We ran r2SCAN+rVV10 on Sc2SbTe in #166 and found that its nearest neighbours (Sc–Sb) is 2.88 Å and its nearest neighbours (Sc–Te) is 2.98 Å.

When intermetallic SrIr2Ga5 in #71 is calculated with r²SCAN, the nearest neighbours (Ir–Ga) is 2.38 Å and the nearest neighbours (Sr–Ga) is 3.37 Å.

When ThP2N4 in C2 is calculated with r²SCAN, the nearest neighbours (P–N) is 1.56 Å and the nearest neighbours (Th–N) is 2.37 Å.

When ThCmO4 in #141 is calculated with r²SCAN, the nearest neighbours (Cm–O) is 2.37 Å and the nearest neighbours (Th–O) is 2.40 Å.

We ran r2SCAN+U+rVV10 on lithium lead manganese bromide (Li2PbMnBr6) in #146 and found that its nearest neighbours (Li–Br) is 2.63 Å, its nearest neighbours (Mn–Br) is 2.68 Å and its nearest neighbours (Pb–Br) is 2.96 Å.

When CsCO in #139 is calculated with r²SCAN, the nearest neighbours (C–C) is 1.24 Å, the nearest neighbours (C–O) is 1.29 Å and the nearest neighbours (Cs–O) is 2.98 Å.

When intermetallic TiTaMo2 in #225 is calculated with r²SCAN, the nearest neighbours (Ta–Mo) is 2.76 Å and the nearest neighbours (Ti–Mo) is 2.76 Å.

When Cs3HI2 in #164 is calculated with r2SCAN+rVV10, the nearest neighbours (Cs–H) is 3.32 Å and the nearest neighbours (Cs–I) is 3.79 Å.

When strontium rhodium silicide (SrRh6Si4) in #187 is calculated with r²SCAN, the nearest neighbours (Rh–Si) is 2.43 Å and the nearest neighbours (Sr–Rh) is 3.09 Å.

When Cr2RuC in R3m is calculated with r²SCAN, the nearest neighbours (Cr–C) is 1.94 Å and the nearest neighbours (Cr–Ru) is 2.62 Å.

When intermetallic LaNi2Al2 in #129 is calculated with r²SCAN, the nearest neighbours (Ni–Al) is 2.40 Å and the nearest neighbours (La–Ni) is 3.18 Å.

When LaCeO2Te in #107 is calculated with r²SCAN, the nearest neighbours (Ce–O) is 2.36 Å, the nearest neighbours (La–O) is 2.39 Å and the nearest neighbours (Ce–Te) is 3.57 Å.

When C11H10ClCuN3O2 in #2 is calculated with r2SCAN+rVV10, the nearest neighbours (N–H) is 1.03 Å, the nearest neighbours (C–H) is 1.08 Å, the nearest neighbours (C–O) is 1.26 Å, the nearest neighbours (C–N) is 1.34 Å, the nearest neighbours (Cu–N) is 1.95 Å and the nearest neighbours (H–Cl) is 2.15 Å.

We ran r²SCAN on intermetallic CrMnFe2 in #71 and found that its nearest neighbours (Cr–Mn) is 2.48 Å and its nearest neighbours (Fe–Fe) is 2.48 Å.

When scandium hafnium indium carbide (Sc2HfInC) in #123 is calculated with r²SCAN, the nearest neighbours (Hf–C) is 2.26 Å, the nearest neighbours (Sc–C) is 2.26 Å and the nearest neighbours (Sc–In) is 3.19 Å.

We ran r2SCAN+rVV10 on C14H20Cl2N4O4 in #2 and found that its nearest neighbours (H–O) is 1.00 Å, its nearest neighbours (C–H) is 1.08 Å, its nearest neighbours (C–O) is 1.24 Å, its nearest neighbours (C–N) is 1.28 Å, its nearest neighbours (C–C) is 1.38 Å and its nearest neighbours (C–Cl) is 1.75 Å.